CaAgSeBr (space group R-3m, no. 166) / r2SCAN+rVV10 / ΔHf -1.47 eV per atom
Mg30CoVO32 (space group P4/mmm, no. 123) / r2SCAN+U / c-axis electron effective mass 4.1 m_e
CrSn3Br2Cl6 (space group C2/m) / hybrid DFT (HSE06) / calculated minimum direct energy gap 2.42 eV / bandgap calculated with spin–orbit coupling (SOC) 2.30 eV
Sr4AuGa3 (space group Pmm2, no. 25) / DFT (r2SCAN) / reflectivity for light of wavelength 450 nm 45 % / reflectivity for light of wavelength 550 nm 43 % / reflectivity for light of wavelength 633 nm 50 % / reflectivity for light of wavelength 650 nm 51 %